At the DFT (r2SCAN) level, an interstitial Rh atom in hydrogenated amorphous silicon containing 10 at.% hydrogen (charge +1, mean over cells' lowest sites) (remark: this method missed its lab check; a learned potential made the glass) shows a distance between Rh and the closest atom of 2.34 Å. According to DFT (r2SCAN), an extra Rh atom in amorphous Sc2O3 (charge -1, mean over cells' lowest sites) (remark: this method missed its lab check; a learned potential made the glass) has a distance between Rh and the closest atom of 2.08 Å. According to DFT (r2SCAN), interstitial Rh in amorphous SrTiO3 (charge +2, mean over cells' lowest sites) (remark: this method missed its lab check; a learned potential made the glass) has a distance between Rh and the closest atom of 1.98 Å. At the DFT (r2SCAN) level, one additional Rh atom in a low-density amorphous SiO2 network (charge 0, mean over cells' lowest sites) (remark: this method missed its lab check; the glass is a bond-switching model) shows a distance between Rh and the closest atom of 1.95 Å.